Simulation summary

a 3-atom Re cluster on graphene (lowest heaped or upright form) was studied in r²SCAN+rVV10, where its smallest Re-Re separation within the cluster equals 2.23 angstrom, its min. distance to a surface carbon atom equals 2.18 angstrom, its Σq_Bader over the cluster atoms equals 0.84 e, its cluster-projected net spin moment, Hirshfeld scheme equals 2.8 Bohr magnetons and its cluster adhesion energy referenced to the unrelaxed gas-phase cluster in its supported shape (positive means bound) equals 2.66 eV. TiCl₄ on amorphous Ta₂O₅ with 4.7 OH/nm² (molecularly adsorbed at 0.79 per nm²) was studied in ωB97M-V//r²SCAN+rVV10 (remark: not checked against measurements; distant slab atoms move, so it may depend on the cell's size; one small patch, and a learned potential made the glass; the surface is metastable, as it has a lower form), where its adsorption energy (negative if bound) equals -1.58 eV. the reaction 57/4 Mo3Si(s) + MoH2Cp2(g) → 19/4 Mo5Si3(s) + 10 Mo2C(s) + 6 H2(g) was studied in rev-vdW-DF2 (remark: this method missed its lab check, putting depositions too far uphill), where its electronic energy change of the reaction, ΔE equals -3.91 eV, its ΔG_rxn (200 °C, each gas at 1 bar) equals -8.16 eV, its ΔG_rxn (300 °C, each gas at 1 bar) equals -8.78 eV and its ΔG_rxn (400 °C, each gas at 1 bar) equals -9.41 eV. Within rev-vdW-DF2//r²SCAN+rVV10, HCl-adsorbed anatase TiO₂(101) (7.8 HCl/nm², initially bare) (1.16 nm² supercell) is found to have an E_vac(modified) − E_vac(unmodified), each relative to the potential deep in the slab of 0.76 eV. Al impurity in the Σ5 (001) twist GB of fcc Rh (1 solute atom per 0.72 nm²) was studied in RPBE (remark: only its sign in r2SCAN was checked against measurements), where its change in ideal work of separation per segregant atom, Rice-Wang thermodynamic model, segregant remaining at its as-fractured site (negative if embrittling) equals 0.09 eV. Within r²SCAN+rVV10, the (001) facet of polar orthorhombic Hf₀.₅Zr₀.₅O₂ (space group Pca21) (polar axis c, with water at a chemical potential of -1.5 eV from a free molecule's energy at 0 K, lowest termination found, mean of both sides, with H⁺ taken off on the polarization's positive face and H⁺ added on its negative one) (remark: not checked against measurements) is found to have a water coverage of 7.6 H2O per nm². Within HSE06 (relaxed in HSE06) + transition-state theory with r²SCAN prefactors, O-site vacancy in 2:1 Ga:Zn amorphous oxide (cation atomic ratio) (independent structural model 2 with 168 atoms) (remark: a learned potential made the glass; not checked against measurements) is found to have a diffusion activation energy of the defect (charge state +2, 100–400 °C) of 1.64 eV and a log10 D_0 (cm²/s), q = +2, 100–400 °C of 0.0. Si:Te (Fd-3m, [Te] = 2.3×10²⁰ cm⁻³, 0.463% of Si sites) (periodically repeated neutral dopants, lattice constants fixed at the undoped r2SCAN values, no SOC) was studied in TASK on r²SCAN geometries (remark: not checked against measurements; its carriers are neither clearly free nor bound; the conduction band edge is ill-defined), where its doping-induced shift of the lowest level of the split conduction band edge equals -0.144 eV, its unfolded spectral weight of the lowest component of the split conduction band minimum equals 36 %, its energy shift on doping of the second-lowest component of the split conduction band minimum equals -0.049 eV, its spectral weight of the first excited sublevel of the split conduction band minimum (CBM) equals 49 %, its dopant-induced energy shift of the third-lowest level arising from conduction-band-edge splitting equals 0.241 eV and its spectral weight of the third-lowest level into which the conduction band edge splits equals 13 %. CH3CHC adsorbed on Al-terminated γ-TiAl(110) was studied in r²SCAN+rVV10//rev-vdW-DF2 (remark: the same calculation in rev-vdW-DF2 missed its lab check; the slab's lower magnetic state isn't used), where its E_f (vs. CH₄(g), H₂(g)) equals 2.89 eV. Within PBEsol ΔSCF on r²SCAN geometries, Al on Zr's site next to a vacancy of O in monoclinic ZrO2 [P21/c] (charge +1, on the O site with 3 Zr at 2.05 to 2.16 Å, atom: O with 1 Al at 1.92 Å and 2 Zr at 2.05 to 2.09 Å, 1.9 Å from the defect) (remark: such values missed their lab check) is found to have a ΔE_B(O 1s) relative to the same site in the perfect lattice of 0.31 eV and an O 1s XPS chemical shift vs. the mean of all oxygen sites in the defect-free crystal of 0.09 eV. The removal of one surface atom as InF3(g) on surface formed by adsorbing HF on bare InP(110) at an areal density of 4.1 nm⁻² (1.47 nm² supercell) was studied in HSE06//r²SCAN+rVV10 (remark: not checked against measurements; a rebuilt layer, which a real surface needn't reach; an upper bound), where its ΔE_removal at the most favorable site found, with any ligands drawn from the surface equals 3.68 eV. fluorine transfer from adsorbed SiF₃I to the Si-terminated (101̄1) surface of hexagonal MoSi₂ to form adsorbed SiF₂I was studied in optB88-vdW//rev-vdW-DF2 (remark: not checked against measurements), where its ΔE_rxn (species adsorbed separately) equals -0.56 eV. Within r2SCAN meta-GGA, an O atom (bonded to 1 In and 3 Zn at 2.00 to 2.20 Å) in amorphous In-Zn mixed oxide with a molar In-to-Zn ratio of 1:3 (undefected host, quenched structure no. 2) (remark: such values missed their lab check; a learned potential made the glass) is found to have a NQCC C_Q for ¹⁷O of 4.43 MHz and an EFG tensor asymmetry of 0.13. the reaction SiBr3Cl* → SiBr2Cl* + Br* on Si-terminated ZrSi2(021) (axes c < a < b) was studied in harmonic transition-state theory on RPBE//rev-vdW-DF2 (remark: the reactant is unbound in this method, so this means little), where its log₁₀ of the forward rate constant k_f (s⁻¹) at 200 °C equals 9.2, its log₁₀ of the forward rate constant k_f (s⁻¹) at 300 °C equals 9.9 and its log₁₀ of the forward rate constant k_f (s⁻¹) at 400 °C equals 10.3. Within RPBE//r²SCAN+rVV10, Si(111), with one H on each top Si atom, after replacing 7.8 H per nm² by Br (1.15 nm² cell) (remark: r2SCAN+rVV10 missed its lab check on level shifts) is found to have an E_vac(modified) − E_vac(unmodified), each relative to the potential deep in the slab of 0.65 eV. Within r2SCAN meta-GGA, an extra Co atom in borosilicate glass with four B to 15 Si (charge -1, mean over cells' lowest sites) (remark: the glass is a bond-switching model) is found to have an electrons lost by Co according to Bader charge analysis of 0.42 e and a net spin magnetization of 2 Bohr magnetons. A Sn atom (in C6H18N3Sn; bonded to 3 N, and to 2 Ru of the surface) of reacted Sn(NMe2)4 (split into C6H18N3Sn (on Ru) and C2H6N (on Ru)) on Ru(0001) slab with an ordered (2×2) overlayer of O adatoms in threefold hcp positions (¼ monolayer) (adsorbate coverage of 0.99 per nm²) was studied in PBEsol ΔSCF on r²SCAN+rVV10 geometries (remark: not checked against measurements; other products may be lower), where its core-level Sn 3d5/2 binding-energy shift (relative to Sn bonded to 4 N in gaseous Sn(NMe2)4, after adding the adsorbate-free surface's work function) equals -0.58 eV. Within RPBE//rev-vdW-DF2, the reaction Mo(N(CH3)2)2(NH2)* → Mo(N(CH3)2)2(NH)* + H* on Mo/N-terminated β-Mo2N(001) is found to have a forward barrier E_a,fwd, referenced to the adsorbed reactant of 1.65 eV. The reaction AlH2* + F* → Al vacancy + AlH2F(g) at a top Al atom (originally bonded to 3 O and 3 F) on fluorinated α-Al2O3(0001), with 15.3 F per nm² (1.37 nm² cell) was studied in ωB97M-V//r²SCAN+rVV10 (remark: not checked against measurements), where its desorption energy (E_des) of the etch product equals 3.70 eV. Within B3LYP-D4/C-PCM with no outer waters, aqueous [TaO(OH)4(H2O)]⁻ (distorted octahedral, singlet) is found to have a r(O–H) for the most positive H of 0.970 angstrom, a vibrational zero-point energy of 201.5 kJ mol⁻¹ and a coordination number of the Ta center of 6. Within transition-state theory on optB88-vdW//r²SCAN+rVV10, HfCl4 adsorbed on a full inhibitor layer of 1,2,4-triazole (bound by triazole + NH2* → C2H2N3* + NH3; 3.4 per nm²) on amorphous Si₃N₄ with 4.3 NH₂ and 4.3 NH per 100 Å² of surface (cell footprint 1.16 nm², gas pressure set to 10 Pa) (remark: not checked against measurements; one patch of a glass that a learned potential made; the slab has a lower form; with estimated vibrations) is found to have a log10 of the equilibrium site occupancy (fraction of sites) by the intact molecule at 250 °C, neglecting reactions of -0.1. Within BEEF-vdW on rev-vdW-DF2 geometries, an ordered monolayer of the amine C12H27N (R-NH2 → RNH2*, R = dodecyl) on bare (1̄11) surface of the monoclinic polymorph of HfO₂ (Γ = 2.29 molecules nm⁻², 1/cell) (remark: this kind of calculation missed its lab check; such changes were mostly too negative) is found to have a coating-induced work function change Δφ from the vacuum level shift under flat-band conditions of -1.68 eV. Within r²SCAN+rVV10, 4-layer MoS₂ with AbA BcB CaC AbA stacking (stacking written from the bottom layer up, anion sites capitalized, field-effect doping with two symmetric gates, 300 K electronic temperature, no relaxation upon doping) (remark: not checked against measurements; rough if the carriers fill a light pocket) is found to have a Fermi-level offset E_F − E_v at a p-type sheet carrier concentration of 3×10¹³ cm⁻² of -85 meV, a Fermi-level offset E_F − E_v at a p-type sheet carrier concentration of 1×10¹³ cm⁻² of -20 meV, a Fermi-level offset E_F − E_v at a p-type sheet carrier concentration of 0.3×10¹³ cm⁻² of 23 meV, a μ − E_CBM at an areal electron density of 0.3×10¹³ cm⁻² of -42 meV, a μ − E_CBM at an areal electron density of 1×10¹³ cm⁻² of -13 meV and a μ − E_CBM at an areal electron density of 3×10¹³ cm⁻² of 22 meV. Within scalar-relativistic LDA, a single gas-phase pair of neutral B and Kr atoms (lowest-energy electronic solution found, head-on encounter, energy as E_CM) (remark: not checked against measurements) is found to have a closest-approach distance at 1000 eV of 0.3638 angstrom and a closest-approach distance at 3000 eV of 0.2175 angstrom. Within r²SCAN+rVV10, polar Pca2₁ HfO₂ containing Mn on 3.12% of cation sites together with compensating O-site vacancies on 1.56% of O sites (no applied stress, one quasirandom Hf₃₁MnO₆₃ supercell, lowest-energy route found for polarity inversion of 32 f.u., path unconstrained) (remark: not checked against measurements) is found to have a ΔE_sw (switching barrier) of 55.0 meV per formula unit. the reaction Ni(acac)2(g) + 2 SiH3CH3(g) → NiSi2(s) + 2 CH3C(O)CHCCH2(g) + 2 HCHO(g) + 5 H2(g) (acac: acetylacetonate) was studied in RPBE//rev-vdW-DF2 (remark: this method missed its lab check, putting depositions too far uphill), where its electronic energy change of the reaction, ΔE equals 5.80 eV, its ΔG_rxn (200 °C, each gas at 1 bar) equals 0.94 eV, its ΔG_rxn (300 °C, each gas at 1 bar) equals 0.11 eV and its ΔG_rxn (400 °C, each gas at 1 bar) equals -0.74 eV. the gas-phase reaction AlH2(iPr-amd) → AlH2(CH3) + CH3CH(CH3)NC(CH3)NCHCH3 (iPr-amd: N,N'-diisopropylacetamidinate) was studied in transition-state theory on CCSD(T)//PBE0-D3(BJ) with Lindemann falloff (remark: the same calculation in ωB97M-V missed its lab check on main-group rates; the saddle lies below the separated products; a bond opens before this saddle, over an unknown barrier), where its log k upper limit (base 10, k in s⁻¹) at 300 °C and 100 Pa N₂ equals -8.5. Within r2SCAN meta-GGA, In_Al point defect close to the interface of amorphous Al₂O₃ on amorphous InGaZnO₄ (1.4 Å into the amorphous Al2O3 from interface 1, at a site bonded to 4 O, Fermi level at the VBM of amorphous InGaZnO4, against tetragonal In and fcc Al) (remark: one site in one model; not checked against measurements) is found to have a ΔE_f, charge state 0 of 3.74 eV. A C atom (in C2H3O2; bonded to 2 O and C) of reacted acetic acid (split into C2H3O2 (on Ga) and H (on N)) on clean (101̄0) surface of GaN (adsorbate coverage of 1.01 per nm²) was studied in r²SCAN ΔSCF on r²SCAN+rVV10 geometries (remark: its lab check passed, but had no case like this; other products may be lower; less sure, as electrons probably drifted into a level that the hole pulls down), where its C 1s core ionization energy (relative to the vacuum level of the surface with no adsorbate, calibrated using one experimental peak) equals 293.63 eV. an K atom dissolved interstitially in amorphous CaMgSi₂O₆ (total cell charge +1, mean over cells of the lowest-energy site) was studied in r2SCAN meta-GGA (remark: a learned potential made the glass), where its electrons lost by K according to Bader charge analysis equals 0.84 e and its net spin magnetization equals 0 Bohr magnetons. aqueous-phase Si–C bond cleavage by H2O in SiF₃-CH₂CH₂SiH₃ (SiC or SiCO cluster model) (3 additional explicit water molecules, pure water, associative mechanism) was studied in LC-ωPBE-D3(BJ)/SMD//B3LYP-D4 (remark: this method missed its lab check), where its Gibbs energy change ΔG for forming the prereaction complex from the separated reactants at 25 °C equals 22.9 kJ mol⁻¹, its free energy of TS1 with respect to the isolated reactants at 25 °C (Si–O formation with 2 H transfers) equals 55.1 kJ mol⁻¹, its relative Gibbs energy of the intermediate adduct (25 °C, separated reactants taken as zero) equals 30.1 kJ mol⁻¹, its Gibbs free energy of TS2 (Si–C bond cleavage with 3 H transfers) relative to the separated reactants at 25 °C equals 143.9 kJ mol⁻¹ and its Gibbs energy ΔG of the post-reactive complex relative to the reactants at infinite separation (25 °C) equals -61.7 kJ mol⁻¹. Within r²SCAN+rVV10, a supported Ta_6 cluster on bare TiN(100) (most stable structure that is 3D or stands on the surface) is found to have a smallest Ta-Ta separation within the cluster of 2.58 angstrom, a min. distance to a surface nitrogen atom of 1.98 angstrom, a Σq_Bader over the cluster atoms of 1.00 e, a cluster-projected net spin moment, Hirshfeld scheme of 0.5 Bohr magnetons and a cluster adhesion energy referenced to the unrelaxed gas-phase cluster in its supported shape (positive means bound) of 15.11 eV.